First-principles data

Br2 Nb1 Se2 [C2/m], isolated sheet, 1 layer / r²SCAN+D3(BJ)-ATM / ionization potential 5.53 eV
Cl1 Cs1 H1 Rb1 [R3m], (11-20) surface, 6.8 Å film / HSE12s / ionization potential 4.14 eV
O2 Pb1 [Pnma], (100) surface, 8.1 Å film / HSEsol+SOC / ionization potential 7.90 eV
Cr1 In1 O3 [Pnma], (001) surface, 5.2 Å film / r²SCAN+rVV10 (remark: not the ground state) / ionization potential 5.21 eV
Co1 La1 N3 [P-1], (100) surface, 12.1 Å film / r2SCAN meta-GGA / ionization potential 2.84 eV
B1 Li1 Mg1 N2 [I-4m2], (100) surface, 15.1 Å film / revTPSS / ionization potential 4.76 eV
hexagonal Gd2O3 [P-3m1], (11-20) surface, 5.6 Å film / PBEsol+SOC / ionization potential 3.51 eV
Cd2 Hg2 Mg1 Te5 [Imm2], (010) surface, 9.2 Å film / HSE06 hybrid DFT / ionization potential 5.66 eV